First-principles data

According to TASK, Zn-on-Al substitutional defect near the amorphous Al₂O₃/amorphous InGa₃Zn₂O₈ heterointerface (distance to interface 2 = 2.0 Å, in a-Al₂O₃, O coordination number 4) (remark: one site in one model; one charge is only metastable; involves a charge at which the stack's own anions bond to each other; not converged with the cell's size; the same calculation in HSE06 missed its lab check) has a trap energy ET − EV for the +1/0 transition, with respect to the a-InGa₃Zn₂O₈ valence band of 0.22 eV.
At the TASK level, N-on-O substitutional defect near the amorphous HfO₂/amorphous InGa₃Zn₂O₈ heterointerface (0.6 Å deep in the a-InGa₃Zn₂O₈ layer measured from interface 1, bonded to 1 Ga, 1 Hf and 1 Zn) (remark: one site in one model; a metastable level in HSE06; the glass itself may hold the carrier; includes a wider rearrangement of the stack; not converged with the cell's size; the same calculation in HSE06 missed its lab check) shows a trap energy ET − EV for the +1/0 transition, with respect to the a-InGa₃Zn₂O₈ valence band of 1.96 eV.